Simulation summary

We ran vdW-DF2 on V4O2HF7 (P1) (remark: doubtful: it includes the strain energy of another functional's geometry) and found that its enthalpy of mixing ΔH_mix from the C2/c end members V2OF4 and V2OH4 is 1.087 meV atom⁻¹.

When FH7O2V4 (P1, no. 1) is calculated with HISS (remark: doubtful: the cell and its end members may not have kept one structure), the enthalpy of mixing ΔH_mix from the C2/c end members V2OF4 and V2OH4 is -301.8 meV atom⁻¹.